DFT results

rev-vdW-DF2 run on bare Cu(111), ordered monolayer of the carboxylic acid C13H10O2 (R-COOH → RCOO* + ½ H2, R = biphenyl-4-yl), 5.21 molecules per nm², 2 per cell (remark: this kind of calculation missed its lab check; such changes were mostly too negative) finished: ΔΦ = -1.78 eV